Calculated properties

- LuO3Y in C2, #5: DFT-r2SCAN elastic constant C46 -0.3 GPa
- delta-CsI3Pb: r2SCAN+rVV10 elastic constant C44 9.1 GPa, elastic constant C55 7.6 GPa, elastic constant C66 12.2 GPa
- C18H21O6P in P1, #1: r2SCAN+rVV10 elastic constant C11 24.0 GPa, elastic constant C12 8.9 GPa, elastic constant C13 6.0 GPa, elastic constant C22 18.2 GPa, elastic constant C23 8.7 GPa, elastic constant C33 20.8 GPa
- Ba2Bi2S5 in C2/m, #12: r2SCAN+rVV10 elastic constant C44 7.2 GPa, elastic constant C55 33.3 GPa, elastic constant C66 22.1 GPa, elastic constant C15 15.2 GPa, elastic constant C25 -1.9 GPa, elastic constant C35 1.4 GPa
- BaInNbO6Sr in F-43m, #216: DFT-r2SCAN elastic constant C11 285 GPa, elastic constant C12 95.2 GPa, elastic constant C44 74.9 GPa
- GeHfTe4 in Cmc21, #36: r2SCAN+rVV10 elastic constant C44 19.9 GPa, elastic constant C55 23.7 GPa, elastic constant C66 15.3 GPa
- Al4NiSi2Y2 in I4/mmm, #139: DFT-r2SCAN elastic constant C11 192 GPa, elastic constant C12 57.6 GPa, elastic constant C13 48.8 GPa, elastic constant C33 220 GPa, elastic constant C44 66.7 GPa, elastic constant C66 78.2 GPa
- EuFe6O34P8Rb7 in P-1, #2: r2SCAN+U elastic constant C11 86.7 GPa, elastic constant C12 44.2 GPa, elastic constant C13 27.5 GPa, elastic constant C22 72.2 GPa, elastic constant C23 35.5 GPa, elastic constant C33 92.3 GPa
- KNiGa2(PO4)3·2H2O in C2/c, #15: r2SCAN+U elastic constant C46 2.4 GPa
- BaMgS2 in Cmcm: r2SCAN+rVV10 (remark: elastically unstable) elastic constant C44 -0.9 GPa, elastic constant C55 26.9 GPa, elastic constant C66 43.9 GPa
- CuMnS4Ti in Imma, #74: DFT-r2SCAN elastic constant C44 45.1 GPa, elastic constant C55 43.2 GPa, elastic constant C66 22.8 GPa
- MnPd8Te2 in C2/m: DFT-r2SCAN elastic constant C11 99.2 GPa, elastic constant C12 90.4 GPa, elastic constant C13 92.3 GPa, elastic constant C22 165 GPa, elastic constant C23 126 GPa, elastic constant C33 222 GPa
- Al2Cu4Sr3 in C2/m, #12: DFT-r2SCAN elastic constant C44 35.6 GPa, elastic constant C55 18.8 GPa, elastic constant C66 18.6 GPa, elastic constant C15 -12.3 GPa, elastic constant C25 2.9 GPa, elastic constant C35 -1.9 GPa
- Pt3Rh2Y in Cmmm, #65: DFT-r2SCAN elastic constant C11 305 GPa, elastic constant C12 154 GPa, elastic constant C13 128 GPa, elastic constant C22 312 GPa, elastic constant C23 128 GPa, elastic constant C33 414 GPa
- AlC2CuV4 in P-6m2, #187: DFT-r2SCAN elastic constant C11 338 GPa, elastic constant C12 124 GPa, elastic constant C13 116 GPa, elastic constant C33 317 GPa, elastic constant C44 94.5 GPa
- ScY2 in Cm, #8: DFT-r2SCAN elastic constant C11 82.9 GPa, elastic constant C12 21.3 GPa, elastic constant C13 23.6 GPa, elastic constant C22 85.5 GPa, elastic constant C23 29.5 GPa, elastic constant C33 82.7 GPa
- ReB2-type B2Ru: DFT-r2SCAN elastic constant C11 470 GPa, elastic constant C12 195 GPa, elastic constant C13 174 GPa, elastic constant C33 867 GPa, elastic constant C44 219 GPa
- AgO4S in I-4, #82: DFT-r2SCAN elastic constant C11 94.7 GPa, elastic constant C12 -1.8 GPa, elastic constant C13 20.9 GPa, elastic constant C33 27.7 GPa, elastic constant C44 19.6 GPa, elastic constant C66 30.4 GPa
- Co3Ir3V2 in Pmmm, #47: DFT-r2SCAN elastic constant C44 210 GPa, elastic constant C55 182 GPa, elastic constant C66 230 GPa
- C13H12O4 in P21: r2SCAN+rVV10 elastic constant C11 20.6 GPa, elastic constant C12 10.2 GPa, elastic constant C13 6.9 GPa, elastic constant C22 18.1 GPa, elastic constant C23 6.8 GPa, elastic constant C33 34.5 GPa
- Mg4IrSn in P-1: DFT-r2SCAN elastic constant C24 1.9 GPa, elastic constant C25 -2.2 GPa, elastic constant C26 2.5 GPa, elastic constant C34 9.2 GPa, elastic constant C35 -4.7 GPa, elastic constant C36 0.9 GPa
- C16H16CoN2O4 in P-1, #2: r2SCAN+rVV10 elastic constant C11 21.6 GPa, elastic constant C12 16.7 GPa, elastic constant C13 11.4 GPa, elastic constant C22 27.9 GPa, elastic constant C23 27.2 GPa, elastic constant C33 83.9 GPa
- SrMgRh2Ge2 in P4mm: DFT-r2SCAN elastic constant C11 147 GPa, elastic constant C12 54.3 GPa, elastic constant C13 42.1 GPa, elastic constant C33 70.9 GPa, elastic constant C44 25.7 GPa, elastic constant C66 73.0 GPa
- CGa2Mo2 in P63/mmc, #194: DFT-r2SCAN elastic constant C11 264 GPa, elastic constant C12 76.8 GPa, elastic constant C13 118 GPa, elastic constant C33 379 GPa, elastic constant C44 90.9 GPa
- C3N6Y2 in C2/m, #12: DFT-r2SCAN elastic constant C11 152 GPa, elastic constant C12 60.2 GPa, elastic constant C13 75.3 GPa, elastic constant C22 135 GPa, elastic constant C23 69.6 GPa, elastic constant C33 398 GPa
- InNa3O8P2 in C2/m, #12: DFT-r2SCAN elastic constant C46 9.9 GPa
- BFe2Ni in Pnma, #62: DFT-r2SCAN elastic constant C44 89.2 GPa, elastic constant C55 98.5 GPa, elastic constant C66 132 GPa
- ErFMoO4 in P21/c, #14: DFT-r2SCAN elastic constant C46 4.7 GPa
- Cu2NbNdO8Sr2 in I4/mcm, #140: DFT-r2SCAN elastic constant C11 298 GPa, elastic constant C12 102 GPa, elastic constant C13 78.0 GPa, elastic constant C33 210 GPa, elastic constant C44 60.6 GPa, elastic constant C66 104 GPa
- C18H28N2O2 in P-1, #2: r2SCAN+rVV10 elastic constant C44 5.7 GPa, elastic constant C55 11.8 GPa, elastic constant C66 9.6 GPa, elastic constant C14 2.7 GPa, elastic constant C15 1.7 GPa, elastic constant C16 2.9 GPa
- Ca5LaPd6 in Cmmm, #65: DFT-r2SCAN elastic constant C44 23.4 GPa, elastic constant C55 22.1 GPa, elastic constant C66 28.0 GPa
- F6FeGe in P-1, #2: r2SCAN+U elastic constant C24 23.2 GPa, elastic constant C25 -6.3 GPa, elastic constant C26 -6.0 GPa, elastic constant C34 -2.2 GPa, elastic constant C35 -0.9 GPa, elastic constant C36 1.7 GPa